DFT results

Compound	Space group	Method	Remark	Result
GeNiO₆Ta	P4₂nm	HSE06 hybrid DFT	-	calculated smallest direct gap 1.74 eV; calculated fundamental gap including spin–orbit effects 1.69 eV
SrIn2SnO6	R3	HSE06 hybrid DFT	-	calculated smallest direct gap 3.13 eV; calculated fundamental gap including spin–orbit effects 3.01 eV; calculated direct band gap with SOC 3.12 eV
Na2CuO2	Immm	r²SCAN+U	-	calculated smallest direct gap 1.62 eV
Cd₂Cl₇CsRb₂	I4/mmm	r²SCAN+rVV10	-	calculated smallest direct gap 3.65 eV
C₁₂H₁₆K₂N₁₂O₁₆Zn	C2/m	HSE06 hybrid DFT	-	calculated smallest direct gap 6.22 eV; calculated fundamental gap including spin–orbit effects 6.17 eV
Gd₇LuO₁₂	I2₁2₁2₁	HSE06 hybrid DFT	-	calculated smallest direct gap 5.22 eV
FeGeNa₂S₄	I4̄	HSE06 hybrid DFT	-	calculated smallest direct gap 2.84 eV
GaMnO₆Rh	P4₂nm	HSE06 hybrid DFT	-	calculated smallest direct gap 1.09 eV
Ce₂Rb₂S₆Ti	C2/m	HSE06 hybrid DFT	-	calculated smallest direct gap 2.10 eV
BeF₆SnTl₂	P1	HSE06 hybrid DFT	-	calculated smallest direct gap 4.15 eV; calculated fundamental gap including spin–orbit effects 3.88 eV; calculated direct band gap with SOC 3.91 eV
CeCoH₆	R3̄m	HSE06 hybrid DFT	-	calculated smallest direct gap 2.75 eV
C19H15N3O	P-1	HSE06 hybrid DFT	-	calculated smallest direct gap 3.95 eV; calculated fundamental gap including spin–orbit effects 3.94 eV
Cl₆CsKPu	P3̄1c	HSE06 hybrid DFT	-	calculated smallest direct gap 2.96 eV
F₆OsTl	R3̄m	r2SCAN meta-GGA	-	calculated smallest direct gap 2.15 eV; calculated fundamental gap including spin–orbit effects 1.71 eV
Cu₂MnO₇Sr₂Y	Ima2	r²SCAN+U	-	calculated smallest direct gap 0.78 eV
Ca₃InNa₃P₄	P6₃mc	HSE06 hybrid DFT	-	calculated smallest direct gap 1.66 eV; calculated fundamental gap including spin–orbit effects 1.66 eV
C₃Cl₄S₂	P2₁/c	HSE06 hybrid DFT	-	calculated smallest direct gap 2.68 eV; calculated fundamental gap including spin–orbit effects 2.67 eV
B₁₂Mg	Fm3̄m	HSE06 hybrid DFT	-	calculated smallest direct gap 1.91 eV; calculated fundamental gap including spin–orbit effects 1.04 eV
Br₅InTl₂	I4mm	HSE06 hybrid DFT	-	calculated smallest direct gap 3.71 eV; calculated fundamental gap including spin–orbit effects 3.47 eV; calculated direct band gap with SOC 3.55 eV
Li₄Se₄Si	Cmcm	HSE06 hybrid DFT	-	calculated smallest direct gap 3.17 eV; calculated fundamental gap including spin–orbit effects 2.91 eV
Fe2AlO2(BO3)	Pbam	r²SCAN+U	-	calculated smallest direct gap 2.40 eV
La₈N₁₄OSi₅	P1̄	HSE06 hybrid DFT	-	calculated smallest direct gap 3.40 eV; calculated fundamental gap including spin–orbit effects 3.40 eV
BaP₃	C2/m	HSE06 hybrid DFT	-	calculated smallest direct gap 0.61 eV; calculated fundamental gap including spin–orbit effects 0.49 eV; calculated direct band gap with SOC 0.61 eV
SiCl2	Pnma	HSE06 hybrid DFT	-	calculated smallest direct gap 2.85 eV; calculated fundamental gap including spin–orbit effects 2.77 eV
hexagonal Cl₃MnRb	-	HSE06 hybrid DFT	-	calculated smallest direct gap 5.53 eV
SrIn2UBr8	P-1	HSE06 hybrid DFT	-	calculated smallest direct gap 2.18 eV
Br₈CaPb₂Sr	P2/m	r²SCAN+rVV10	-	calculated smallest direct gap 3.49 eV; calculated fundamental gap including spin–orbit effects 2.86 eV
FINa₆O₈S₂	Fm3̄m	HSE06 hybrid DFT	-	calculated smallest direct gap 6.83 eV; calculated fundamental gap including spin–orbit effects 6.73 eV; calculated direct band gap with SOC 6.83 eV
Ag₂Cs₂Te₄Ti	C222	HSE06 hybrid DFT	-	calculated smallest direct gap 1.97 eV; calculated fundamental gap including spin–orbit effects 1.56 eV; calculated direct band gap with SOC 1.96 eV
LiHg2AlS4	I-4	HSE06 hybrid DFT	-	calculated smallest direct gap 2.46 eV; calculated fundamental gap including spin–orbit effects 2.45 eV; calculated direct band gap with SOC 2.45 eV
MoO₄Tm	C2/c	HSE06 hybrid DFT	4f levels left out	calculated smallest direct gap 1.57 eV
C₁₈H₁₂Br₂MnN₆	P1̄	r²SCAN+rVV10	-	calculated smallest direct gap 1.25 eV